| formula | space group | case | method | remark | result |
|---|---|---|---|---|---|
| CaIn₂Bi₂ | P6₃/mmc, #194 | tantalum replacing calcium (TaCa), substitution level 1/6 | r2SCAN | doubtful: the moment doesn't fit the electron count, so bands are partly filled on this k-mesh | total spin magnetic moment of the cell 1.665 Bohr magnetons; max. atomic spin moment ms 1.043 Bohr magnetons |
| Mn₆Co₅Ga(010) slab | Cmmm, #65 | 18.1 Å slab | r2SCAN | - | D(E) averaged from about 0.2 eV below to about 0.2 eV above EF 0.554 states/eV per atom; DOS spin polarization near EF -3.40 %; max. atomic spin moment ms 3.844 Bohr magnetons |
| Ta₄Nb₂C₃ | P31m, #157 | neutral niobium vacancy (VNb), 27-atom supercell, elemental reference states | r²SCAN+SOC | doubtful: it includes the strain energy of another functional's geometry | formation energy E_f 5.05 eV |
| Ba6Au3SbAs2 | Immm | - | r2SCAN | - | volume per atom 32.9 Å³ per atom |
| Hf₂Ni₂Sn(100) slab | P4₂/mnm, #136 | 14.0 Å slab | PBEsol | - | D(E) averaged from about 0.2 eV below to about 0.2 eV above EF 0.613 states/eV per atom |
| ordered AlP₀.₅As₀.₅ | I-42d, #122 | - | HSE06 | - | calculated density 3.071 g cm⁻³; mean nearest-neighbor separation 2.394 Å; cell length a 5.572 Å; unit-cell parameter c 11.14 Å; mean interatomic distance between arsenic and its 4 nearest neighbouring atoms 2.450 Å |
| Ta2WMoSe8 | P-6m2 | Cl substituting for Se (site 2 of 4), 1 in 32 | rMS-RPBEl | doubtful: it includes the strain energy of another functional's geometry | ΔE_sub 1.09 eV |
| ZrFe₄Si₂ | P4₂/mnm, #136 | - | MACE-MPA-0 (machine-learned potential) | - | G_Hill 85.02 GPa; Hill-averaged Young's modulus 217.7 GPa; C11 235.8 GPa; C12 133.4 GPa; C13 125.9 GPa; C33 242.2 GPa |